| crystal | case | method | remark | result |
|---|---|---|---|---|
| OH-covered m-HfO2(-111) (terminal hydroxyls: 2.3 nm⁻², bridging hydroxyls: 2.3 nm⁻²) | reaction Mo(CO)6 → Mo(CO)5* + CO, simulation cell cross-section 1.31 nm² | r2SCAN+rVV10 | - | Bader charge of the reacting O atom at the transition state -1.26 e; Bader charge of the reacting Mo atom at the transition state 1.48 e; Bader charge of the reacting C atom at the transition state 1.13 e |
| clean Cu(111) | reaction HfCl4 → HfCl3* + Cl* at a full inhibitor layer of 1,3-diisopropylimidazol-2-ylidene (bound by IiPr → IiPr*; 1.3 per nm²), simulation cell cross-section 1.48 nm² | r2SCAN+rVV10 | not checked against measurements | reaction energy (from the separated reactants to the adsorbed products) -1.13 eV |
| TiN(111) with the next layer's N sites all occupied by O, H on one in three O, and the product of MoO2Br2 reacting at O-H* to give O-MoO2Br* and HBr | reaction MoO2Br* + H2 → MoHOBr(OH)*, simulation cell cross-section 0.93 nm² | r2SCAN+rVV10 | other bonds change too; the reference surface relaxed to a lower form | length of the new H-O bond in the product 0.96 Å; length of the new Mo-H bond in the product 1.69 Å |
| Si0.5Ge0.5(100) with Si-OH and Ge-H on every dimer, zigzagging between the two sides of the row | reaction Mo(CO)6 → Mo(CO)5* + CO, simulation cell cross-section 1.22 nm² | HSE06-D3(BJ)//r2SCAN+rVV10 | not checked against measurements; one random arrangement of the alloy | reaction energy (from the separated reactants to the adsorbed products) 0.04 eV; reaction energy (from the separated reactants to the separated products) 0.29 eV; desorption energy of the gaseous product 0.26 eV |
| clean Ru(0001) | reaction Hf(NMe2)4 → Hf(NMe2)3* + NMe2* (Hf(NMe2)4 = tetrakis(dimethylamido)hafnium) at a full inhibitor layer of pentanenitrile (bound by BuCN → C5H8N* + ½ H2; 2.5 per nm²), 10 Pa gas pressure, 1.57 nm² cell | transition-state theory on rev-vdW-DF2//r2SCAN+rVV10 | not checked against measurements; an unconfirmed saddle; the inhibitors move aside, over an unknown barrier; with estimated vibrations | log10 of the rate constant of the reaction from the adsorbed state in s⁻¹ (250 °C) -5.0 |
| amorphous Si3N4 with 4.3 F and 4.3 NH per nm² | bis(cyclopentadienyl)ruthenium adsorbed, 1.16 nm² cell | transition-state theory on optB88-vdW//r2SCAN+rVV10 | not checked against measurements; one patch of a glass that a learned potential made; the slab has a lower form | Arrhenius activation energy of molecular desorption (250 °C) 0.66 eV; log10 of the rate constant of molecular desorption in s⁻¹ (150 °C) 8.5; log10 of the rate constant of molecular desorption in s⁻¹ (250 °C) 10.0; log10 of the rate constant of molecular desorption in s⁻¹ (350 °C) 11.0; log10 of the rate constant of molecular desorption in s⁻¹ (450 °C) 11.8 |
| wurtzite CoO(0001) with 5.7 bridging OH per nm² (a model of cobalt's native oxide) | reaction MoCl5 → MoCl4* + Cl* at a full inhibitor layer of butylphosphonic acid (bound by BuPO3H2 → PC4H10O3* + H*; 2.8 per nm²), less one molecule per cell,, 1.40 nm² cell | rev-vdW-DF2//r2SCAN+rVV10 | not checked against measurements; a surface atom is drawn up, over an unknown barrier; in the adsorbed product the ligand only bridges to the surface; this method nearly closes the oxide's gap | reaction energy (from the separated reactants to the adsorbed products) -2.13 eV |
| amorphous Al2O3 with 7.2 OH/nm² | reaction O-[C4H12NSi]* + Mo(NtBu)2(NMe2)2 → O-Mo(NtBu)2(NMe2)* + [C4H12NSi]NMe2 (Mo(NtBu)2(NMe2)2 = bis(tert-butylimido)bis(dimethylamido)molybdenum) at a full inhibitor layer of bis(dimethylamino)dimethylsilane (bound by SiMe2(NMe2)2 + H* → SiC4H12N* + C2H7N; 1.8 per nm²), less one molecule per cell,, 10 Pa gas pressure, 1.11 nm² cell | transition-state theory on rev-vdW-DF2//r2SCAN+rVV10 | not checked against measurements; an unconfirmed saddle; crowded by its periodic images; one patch of a glass that a learned potential made; other bonds change too; the slab has a lower form; with estimated vibrations | log10 of the rate constant of the reaction from the adsorbed state in s⁻¹ (250 °C) -7.5 |
| hydroxyl-covered wurtzite ZnO(0001) (bridging OH coverage 5.6 nm⁻²) | reaction Hf(NMe2)4 → Hf(NMe2)3* + NMe2* (Hf(NMe2)4 = tetrakis(dimethylamido)hafnium) at a full inhibitor layer of (dimethylamino)trimethylsilane (bound by SiMe3(NMe2) + H* → SiC3H9* + C2H7N; 2.8 per nm²), simulation cell cross-section 1.44 nm² | r2SCAN+rVV10 | not checked against measurements; in the adsorbed product the ligand only bridges to the surface; the polar slab has an unscreened field | reaction energy (from the separated reactants to the adsorbed products) 0.66 eV |
| clean W(110) | reaction [C6H5N]H* + MoO2(acac)2 → [C6H5N]MoO2(acac)* + Hacac (MoO2(acac)2 = bis(acetylacetonato)dioxomolybdenum) at a full inhibitor layer of aniline (bound by aniline → C6H6N* + ½ H2; 2.7 per nm²), simulation cell cross-section 1.48 nm² | r2SCAN+rVV10 | not checked against measurements | reaction energy (from the separated reactants to the adsorbed products) -2.17 eV; reaction energy (from the separated reactants to the separated products) -1.81 eV |
| AlN(0001), with NH2 on three in four of the top Al atoms and NH3 on the rest, carrying the product of RuCpEt(CO)2 → Ru(C5H5)Et(CO)* + CO | reaction Ru(C5H5)Et(CO)* + H2 → RuH(C5H5)(CO)* + C2H6, simulation cell cross-section 1.00 nm² | HSE06-D3(BJ)//r2SCAN+rVV10 | not checked against measurements; other bonds change too; the gaseous product is hardly bound there; the polar slab has an unscreened field; the precursor's own reaction is doubtful | reaction energy (from the separated reactants to the adsorbed products) -0.70 eV |
| Mo(110) with a (2×1) overlayer of 0.5 ML O in threefold hollow sites | reaction Ru(tmm)(CO)3 → Ru(tmm)(CO)2* + CO* (Ru(tmm)(CO)3 = tricarbonyl(trimethylenemethane)ruthenium), simulation cell cross-section 1.12 nm² | r2SCAN+rVV10 | not checked against measurements | reaction energy (from the separated reactants to the adsorbed products) -1.22 eV |
| amorphous SiO2 with 4.1 OH/nm² | reaction AlH3(NMe3) → AlH3* + NMe3 (AlH3(NMe3) = trihydrido(trimethylamine)aluminium) at a full inhibitor layer of (dimethylamino)trimethylsilane (bound by SiMe3(NMe2) + H* → SiC3H9* + C2H7N; 2.8 per nm²), 10 Pa gas pressure, 1.45 nm² cell | transition-state theory on rev-vdW-DF2//r2SCAN+rVV10 | not checked against measurements; from a constrained structure, not a true saddle; one patch of a glass that a learned potential made; the products lie above the transition state; the slab has a lower form; with estimated vibrations | Arrhenius activation energy of the reaction from the adsorbed state (250 °C) 0.54 eV; log10 of the rate constant of the reaction from the adsorbed state in s⁻¹ (250 °C) 7.5; log10 of the reaction probability per collision (250 °C) -6.6 |
| bare tetragonal W2N(001) in the β-Mo2N structure | reaction Ru(EtCp)2 → C14H17Ru* + H* (by C-H scission, on the surface's metal atoms; Ru(EtCp)2 = bis(ethylcyclopentadienyl)ruthenium) at a full inhibitor layer of (dimethylamino)trimethylsilane (bound by SiMe3(NMe2) → SiC5H14N* + ½ H2; 2.0 per nm²), simulation cell cross-section 1.46 nm² | optB88-vdW//r2SCAN+rVV10 | not checked against measurements; its electronic state is in doubt; the slab has a lower form | reaction energy (from the separated reactants to the adsorbed products) 0.21 eV |
| Si(110) surface with each topmost Si atom capped by one hydrogen atom | reaction Si-H* + Si3H8 → Si-SiH3* + SiH3(SiH3), simulation cell cross-section 1.25 nm² | ωB97M-V//r2SCAN+rVV10 | r2SCAN+rVV10 missed its lab check on barriers | activation barrier (from the adsorbed state) 2.79 eV; transition-state energy (relative to the separated reactants) 2.35 eV |